Simulation summary

Sr5Sb2O2 (Ima2, No. 46); r2SCAN+rVV10; D_calc: 4.50 g/cc; E_compound − E_competing phases: 68 meV atom⁻¹; cohesive energy: 4.36 eV atom⁻¹